Computed values

With DFT (PBEsol), we obtain for a 5-atom Cu cluster on α-cristobalite SiO2(101) with 4.9 Cl per nm² (lowest form found, unreacted with the surface) (remark: the same calculation in r2SCAN+rVV10 missed its lab check; rests on an intact structure that is metastable against reacting with the surface) an E_detach (one atom to an isolated adatom) of 2.41 eV.